Task: estimate the r²SCAN result for Ru4Ir5 [I4/mmm, #139].
Answer: mean atomic volume 13.9 Å³ per atom

Q: What does r²SCAN give for Pu3Au4Al2 [C2/m]?
A: The main component Vzz of the EFG tensor at Al is 2.50 ×10²¹ V/m², the ηQ(Al) is 0.54, the unsigned quadrupole coupling constant (QCC) of Al is 8.85 MHz and the highest Al NQR frequency is 2.53 MHz.

Q: What does r²SCAN give for HfPtZn2 [Cmcm]?
A: The plasma frequency is 4.39 eV, the vF,rms is 4.76 ×10⁵ m/s, the resistivity–mean free path product (ρλ) is 13.4 ×10⁻¹⁶ Ω m², the ωp,min is 4.25 eV, the maximum plasma energy ħω_p is 4.64 eV and the resistivity–mean free path product along the best axis is 11.9 ×10⁻¹⁶ Ω m².

Task: estimate the r²SCAN+U result for RbNaPu2I8 [P2/m].
Answer: mean atomic volume 47.2 Å³ per atom

Q: What does r²SCAN shifted to the HSE06 gap give for Gd(OH)Se [P21/m, #11]?
A: The refractive index at 589 nm normal to the ab plane is 2.18, the refractive index along the b axis at 589 nm is 2.21 and the refractive index along the a axis at 589 nm is 2.45.

Q: What does r²SCAN give for IrPt2Ge4 [C2/m]?
A: The formation energy per atom is -0.37 eV/atom.

Task: estimate the r²SCAN result for Ca2CuZn3Ga4 [P-4m2].
Answer: per-atom electron population of the occupied Ga(4p) states 3.0 and gallium 4p band centre (filled states only, Fermi level at zero) -2.68 eV

Task: estimate the r²SCAN+rVV10 result for W2MoTe4S2 [P3m1, #156].
Answer: reflectivity (450 nm) 41 %, reflectivity (550 nm) 41 %, reflectivity (633 nm) 42 % and reflectivity (650 nm) 42 %

Q: What does r²SCAN give for ZrPdPtAu [I-4m2, #119]?
A: The ε″ (interband, 0.5 eV) is 0.59, the ε″ (interband, 0.75 eV) is 5.0, the ε″ (interband, 1 eV) is 7.6, the ε″ (interband, 1.25 eV) is 10, the ε″ (interband, 1.5 eV) is 16 and the ε″ (interband, 2 eV) is 26.

Task: estimate the r²SCAN result for Sr3Ni6As2P4 [Immm].
Answer: minimum Ni–P interatomic distance 2.20 Å, minimum Ni–As interatomic distance 2.33 Å and minimum Sr–P interatomic distance 3.23 Å

Task: estimate the r²SCAN+U result for FeRhF6 [P-31c, #163].
Answer: magnetic moment at the Fe site 4.06 μB, magnetic moment at the Rh site 0.08 μB and magnetic moment at the F site 0.08 μB

Task: estimate the r²SCAN result for Y3SnS2 [P-3m1, #164].
Answer: width of the hyperbolic frequency range 0.00 eV and mean imaginary dielectric constant ε₂ due to interband transitions at wavelengths of 800 to 2500 nm 28